When a Cl atom (bonded to Mo, and to Ti of the surface; one of 3 alike) of intact adsorbed MoOCl4 on clean C54 TiSi2(001) surface (0.64 nm⁻² coverage) is calculated with r2SCAN ΔSCF on r2SCAN+rVV10 geometries (remark: not checked against measurements; the thin slab distorts; the surface is metastable, as it has a lower form; partly dissociated, with a bond stretched by over 18%; at best metastable, as a reacted form is lower), the Cl 2p3/2 binding energy shift relative to Cl bonded to Mo in gas-phase MoOCl4 (work function of the adsorbate-free surface added) is -3.56 eV, the Cl 2p3/2 BE shift, initial-state part (adsorbate-free surface WF added, reference: Cl bonded to Mo in gas-phase MoOCl4) is -1.35 eV and the Cl 2p3/2 BE shift due to final-state effects, referenced to Cl bound to Mo in MoOCl4 vapor (WF of the adsorbate-free surface added to the BE) is -2.21 eV. We ran HSE06-D3(BJ)//r2SCAN+rVV10 with a ωB97M-V cluster correction on the reaction O-H* + O-Sn(iPr)(NMe2)2* → (O)2Sn(iPr)(NMe2)* + HNMe2 (later ligand exchange; following O-H* + Sn(iPr)(NMe2)3 → O-Sn(iPr)(NMe2)2* + HNMe2; the grafted Sn is bonded to one O of the surface) on amorphous SiO2 with 4.1 × 10¹⁴ OH groups/cm² (1.45 nm² supercell) (remark: r2SCAN+rVV10 missed its lab check on barriers; may be largely strain; one patch of a glass that a learned potential made) and found that its E_a is 0.19 eV, its activation barrier for the reverse reaction, starting from the adsorbed products is 0.47 eV and its overall activation energy (maximum energy increase from any state to any later state, including desorption) is 0.73 eV. We ran RPBE ΔSCF on r2SCAN+rVV10 geometries on a C atom (bonded to H, C and 2 Co, and to Al of the surface) of intact adsorbed dicobalt hexacarbonyl tert-butylacetylene on clean RuAl(110) slab (1.00 nm⁻² coverage) (remark: its lab check passed, but had no case like this; partly dissociated, with a bond stretched by over 18%; at best metastable, as a reacted form is lower) and found that its C 1s binding energy (referenced to the Fermi level, calibrated to one measured line) is 283.97 eV. When cyclo[C(CH2CO)CHCHCHCH]* → cyclo[C(CH2C)CHCHCHCH]* + O* on Ir(100) is calculated with RPBE//rev-vdW-DF2, the forward activation barrier from the adsorbed reactant is 0.98 eV. When the SiH2Cl2* → SiH2Cl* + Cl* step on Si-terminated NbSi2(10-12) at a N(CH3)2 precoverage of 3.9 nm⁻² (surface cell area 1.53 nm²) is calculated with r2SCAN+rVV10//rev-vdW-DF2 (remark: the same calculation in rev-vdW-DF2 missed its lab check on clean surfaces' barriers; the barrier may be far too high, as the path may not begin at the reactant's lowest pose; the layer rearranges into a higher form than its reference, and a lower one may exist; getting through the layer probably has a higher barrier; the saddle is mainly another motion than the bond's breaking; further bonds break past the saddle), the transition-state energy relative to the gas-phase reactant is 0.03 eV. When an In atom (bonded to 6 O; 3.35 Å from the defect) at interstitial H (charge -1; as a hydroxyl; nearest metals Zn at 2.4 Å, Zn at 2.5 Å, Zn at 2.6 Å, Zn at 2.8 Å and In at 3.3 Å) in amorphous In-Zn-O with In:Zn = 1:1 is calculated with LAK on r2SCAN geometries (remark: such values missed their lab check, which had only other elements; a learned potential made the glass; it may ionize in a larger cell; metals trap two of the electrons, and in HSE06 such forms are almost never as stable as charge +1), the quadrupole coupling constant C_Q of ¹¹⁵In is -177 MHz. When a C atom (bonded to 3 H and N; C-N 1.47 Å; one of 2 alike) of intact adsorbed Sn(NMe2)4 on Si(100)-(2×1):F with F–Si–Si–F dimers (0.85 nm⁻² coverage) is calculated with HSE06 ΔSCF on r2SCAN+rVV10 geometries (remark: not checked against measurements; at best metastable, as a reacted form is lower), the carbon 1s binding energy minus that of carbon bonded to 3 hydrogen atoms and one nitrogen atom in gaseous Sn(NMe2)4 is 0.79 eV. When the gas-phase oxidative addition Ru(PhEt) + HF → RuH(PhEt)F (PhEt: ethylbenzene) is calculated with ωB97M-V on a saddle from the learned potential OrbMol-v2 (remark: not checked against measurements; DFT didn't confirm this saddle), the electronic energy of the singlet transition state relative to the separated reactants is 39.6 kJ/mol. We ran r2SCAN-D4/SMD//B3LYP-D4 with no outer waters on the aqueous conversion of [Pb(C3H2O4)(OH)(H2O)2]⁻ (distorted seesaw, singlet, ligand bound by 1 carboxyl O) to [Pb(C3H2O4)(OH)(H2O)]⁻ (trigonal pyramidal, singlet, ligand bound by 1 carboxyl O) (balanced by liquid water; ligand, in any protonation state: malonate) (remark: not checked against measurements) and found that its standard ΔG at 25 °C is 5.4 kJ/mol. When a freestanding 0.57 nm thick membrane with (001) surface orientation, made of TaP [I41md] (4-atomic-layer slab, asymmetric termination, ordered O adsorption on the Ta-terminated top side at a coverage of 9 × 10¹⁴ atoms/cm²) is calculated with RPBE on rescaled r2SCAN geometries, the N(E_F) per atom of the conductor is 0.316 states/(eV atom). When a Si dangling bond back-bonded to three O atoms near the SiO2/Si(110) interface (4.3 Å into the amorphous SiO2 from interface 2, total charge 0, reaction: Si-H + H′2 → Si-H′ + HH′) is calculated with r²SCAN (remark: one path at one site in one model; only H's modes are counted; the same calculation in HSE06 missed its lab check), the forward-barrier shift from zero-point motion with hydrogen is 0.018 eV, the zero-point energy correction to the forward activation energy, with deuterium is 0.013 eV, the zero-point correction to the reverse barrier with hydrogen is 0.017 eV, the ΔZPE‡_rev (D) is 0.012 eV, the ΔZPE of reaction for H is 0.001 eV and the difference in zero-point energy between products and reactants, with deuterium is 0.001 eV. When a single Zr adatom at a densely packed step edge of Rh(100) is calculated with r2SCAN+rVV10 (remark: the program warned about an electronic state; the slab's magnetism may be an artefact), the step attachment energy at the ascending step edge, relative to the terrace (negative if bound to the step) is -0.510 eV.